amorphous (In2O3)0.429(SnO2)0.343(SiO2)0.229 by r²SCAN+rVV10 (remark: a learned potential made the glass) → mass density 6.099 g/cc, modulus of elasticity in tension 101.174 GPa, average cation CN 5.405, average bond length 2.070 angstrom, energy of formation -1.969 eV per atom
Fe56Ti20B24 glass by r2SCAN meta-GGA (remark: a learned potential made the glass) → mass density 6.48 g/cc
amorphous Si74Zn26 oxide by r²SCAN+rVV10 (remark: a learned potential made the glass) → mass density 2.785 g/cc, modulus of elasticity in tension 59.321 GPa, average cation CN 3.918, average bond length 1.707 angstrom, energy of formation -2.670 eV per atom
amorphous Si70P16Ge14 oxide by r²SCAN+rVV10 (remark: a learned potential made the glass) → mass density 2.493 g/cc, modulus of elasticity in tension 59.556 GPa, average cation CN 4.036, average bond length 1.628 angstrom, energy of formation -2.661 eV per atom
amorphous In62Zn29Ge9 oxide by r²SCAN+rVV10 (remark: a learned potential made the glass) → mass density 6.385 g/cc, modulus of elasticity in tension 103.863 GPa, average cation CN 5.143, average bond length 2.091 angstrom, energy of formation -1.723 eV per atom
Zr64Pt23W8Cu5 glass by r2SCAN meta-GGA (remark: a learned potential made the glass) → mass density 9.909 g/cc, average coordination number Z 12.28, average bond length 3.071 angstrom, energy of formation -0.425 eV per atom
amorphous Ge21As28Te29Se22 by r²SCAN+rVV10 (remark: a learned potential made the glass) → mass density 4.92 g/cc
amorphous La77Lu23 oxide by r²SCAN+rVV10 (remark: a learned potential made the glass) → mass density 6.72 g/cc
amorphous Ge5P15Te45Se35 by r²SCAN+rVV10 (remark: a learned potential made the glass) → mass density 4.82 g/cc
zirconium niobium oxide glass (Zr$_{0.94}$Nb$_{0.06}$O$_{2.03}$) by r²SCAN+rVV10 (remark: a learned potential made the glass) → mass density 5.467 g/cc, modulus of elasticity in tension 138.665 GPa, average cation CN 6.535, average bond length 2.124 angstrom, energy of formation -3.604 eV per atom
Cu67W33 glass by r2SCAN meta-GGA (remark: a learned potential made the glass; the alloy has partly unmixed; some cells are partly ordered) → mass density 12.9 g/cc
amorphous (HfO2)0.667(Lu2O3)0.333 by r²SCAN+rVV10 (remark: a learned potential made the glass) → mass density 9.20 g/cc
amorphous Sb27Ge21As14S38 by r²SCAN+rVV10 (remark: a learned potential made the glass) → mass density 4.38 g/cc
amorphous Al0.57Hf0.43O0.686N0.686 by r²SCAN+rVV10 (remark: a learned potential made the glass) → mass density 6.621 g/cc, modulus of elasticity in tension 178.257 GPa, average cation CN 4.889, average bond length 1.996 angstrom, energy of formation -2.417 eV per atom
Fe76B9P15 glass by r2SCAN meta-GGA (remark: a learned potential made the glass) → mass density 7.100 g/cc, average coordination number Z 11.995, average bond length 2.511 angstrom, energy of formation -0.085 eV per atom
amorphous (ZnO)0.655(Ga2O3)0.17(ZrO2)0.175 by r²SCAN+rVV10 (remark: a learned potential made the glass) → mass density 5.447 g/cc, modulus of elasticity in tension 103.974 GPa, average cation CN 4.616, average bond length 1.987 angstrom, energy of formation -2.098 eV per atom